First-principles data

Calculations on a (101)-oriented surface of MnGe$_{2}$ (I4/mcm) (t$_{film}$ = 13.2 Å) with GGA-PBEsol yield a surface energy per unit area of 1.3 J/m2.
With GGA-PBEsol, we obtain for ZrCu$_{5}$ (P6/mmm) an electronic density of states near the Fermi level (within about 0.4 eV) of 0.699 states/eV per atom.
Calculations on C substituting for O in delafossite PdCoO2 (R-3m) (1 in 14) with r²SCAN yield an energy of substitution of 4.6 eV.
Calculations on Li substituting for Si in beta-Y2Si2O7 (C2/m) (1 in 6) with r²SCAN yield an a-axis lattice constant of 6.887 Å, a cell length b of 9.006 Å, a cell length c of 4.844 Å, an average of the 4 shortest interatomic distances from the doping site of 1.806 Å and a change in average atomic volume of 2.538 %.
Calculations on YSc5Ni2Zn4 (C2/m) with MACE-MPA-0 (machine-learned potential) yield a K$_{0}$ of 74 GPa.
With HSE, we obtain for V$_\text{Se}^{×}$ in Cs$_{2}$SeCl$_{6}$ (Fm$\bar{3}$m) (cell size N$_{atoms}$ = 36) a calculated largest energy gap near the Fermi level of 1.996 eV and a calculated E$_{gap}$ (HOMO-LUMO) of 1.996 eV.
With PBEsol+SOC, we obtain for ZrTaCo2Ni2 (Imm2) a calculated band gap of 0.0 eV.
With r²SCAN, we obtain for Hg$_\text{Cd}$ (site 7 of 7) in Cd$_{7}$Se$_{5}$Te$_{2}$ (R3m) (1/21 substitution) an energy of substitution of 1.0 eV.
Calculations on the (10-11) surface of hexagonal FeGe (P6/mmm) (10.6 Å film) with GGA-PBEsol yield a magnetic moment per atom of 0.7 μB per atom.
With r2SCAN+D3(BJ)-ATM, we obtain for a (110)-oriented surface of BaInTaO$_{5}$ (C2/c) (t$_{film}$ = 11.0 Å) a conduction band minimum below the vacuum level of 2.3 eV.
Calculations on a neutral Ba vacancy in BaPt2P (I41/amd) (32-atom cell) with r²SCAN yield an electronic density of states near the Fermi level (within about 0.4 eV) of 0.406 states/eV per atom.
Calculations on V$_\text{O}^{×}$ in double perovskite Ba$_{2}$LuIrO$_{6}$ (30-atom supercell, elemental reference states) with r²SCAN yield a formation energy of 4.1 eV.
With MS-PBEl, we obtain for Ta5Rh (Cmmm) an electronic density of states near the Fermi level (within about 0.2 eV) of 0.705 states/eV per atom.
With HSE, we obtain for Sr$_{2}$Pt$_{3}$Sn (R$\bar{3}$m) an electronic density of states near the Fermi level (within about 0.4 eV) of 0.365 states/eV per atom.
With rev-vdW-DF2, we obtain for V$_\text{Se}^{×}$ (site 3 of 7) in TaMo$_{3}$Se$_{7}$Te (Cm) (cell size N$_{atoms}$ = 24) an electronic density of states near the Fermi level (within about 0.4 eV) of 0.267 states/eV per atom.
Calculations on a neutral In vacancy (site 2 of 2) in Sc3In2Al3N8 (P3m1) (48-atom cell, from the pure elements) with MACE-MPA-0 (machine-learned potential) yield a formation energy of 4.9 eV.
Calculations on the (010) surface of Sc6Cu5Zn (Cmmm) (6.8 Å film) with SG4 yield a work function Φ of 3.5 eV.
Calculations on a (101)-oriented surface of Ruddlesden-Popper Sr$_{3}$Fe$_{2}$O$_{6}$ (t$_{film}$ = 7.5 Å) with r2SCAN+rVV10 (remark: not the ground state) yield a highest spin magnetic moment among all atomic sites of 3.850 Bohr magnetons.
Calculations on a (100)-oriented surface of Zr$_{4}$Zn$_{2}$S (C2/m) (t$_{film}$ = 8.9 Å) with GGA-PBEsol yield an electronic density of states near the Fermi level (within about 0.2 eV) of 1.095 states/eV per atom.
With HSE, we obtain for Cu substituting for Mg in MgLa2MnO6 (R-3) (1 in 4) a calculated E$_{gap}$ (HOMO-LUMO) of 2.243 eV, a net spin magnetisation per cell of 13 Bohr magnetons and a highest spin magnetic moment among all atomic sites of 2.926 Bohr magnetons.
With r2SCAN+SOC, we obtain for Se_Br (2-fold site) in RbLaTl₂Br₆ (R3, no. 146) (8.33% Se substitution) a net spin magnetisation per cell of 0.988 Bohr magnetons, a highest spin magnetic moment among all atomic sites of 0.342 Bohr magnetons and a largest absolute orbital contribution to an atom's magnetic moment of 0.020 Bohr magnetons.
Calculations on V$_\text{Hf}^{×}$ (next to 3 S) in Hf$_{3}$S$_{3}$Se$_{2}$Te (P3m1) (cell size N$_{atoms}$ = 36) with HSE06+D3(BJ) yield an electronic density of states near the Fermi level (within about 0.4 eV) of 0.062 states/eV per atom.
Calculations on BaAl$_{2}$S$_{4}$ (I422) with r²SCAN yield an average electron effective mass of 0.64 m0.
Calculations on a (11$\bar{2}$0)-oriented surface of LaZrNi$_{2}$Ge$_{2}$ (P$\bar{3}$m1) (t$_{film}$ = 8.3 Å) with r²SCAN yield a work function Φ of 3.9 eV.